Simulation summary

compound  space group  functional  electron effective mass m* [mₑ]
triclinic Rb2PbRhCl8  P-1  r2SCAN+rVV10  3.10
monoclinic C15H16N2O  Cc  r2SCAN+rVV10  3.30
monoclinic NaTlFeBr5  C2/c  r2SCAN+U+rVV10  29.00
triclinic V4OF11  P1  r2SCAN+U  34.00
cubic Rb2CaMgBr6  Fm-3m  r2SCAN+rVV10  0.33
monoclinic YAg2BiS4  P2/m  r²SCAN  0.27
monoclinic C5H8N4O  P21/c  r2SCAN+rVV10  13.00
AgF2  Pbcn  r2SCAN+rVV10  5.10
monoclinic C13H11N7O3  P2/c  r2SCAN+rVV10  8.90
monoclinic CsAuSe2S  C2/c  r2SCAN+rVV10  0.51
Cs3TlNi2F9  P-3m1  r2SCAN+U  0.77
orthorhombic Cs2AgI5  Fmmm  r2SCAN+rVV10  0.45
triclinic C16H19NO3  P-1  r2SCAN+rVV10  4.50
orthorhombic BaNd2Ti3O10  Cmcm  r²SCAN  0.71
trigonal PdAlPaO6  P312  r²SCAN  4.40
K2ThS3  C2/m  r2SCAN+rVV10  0.95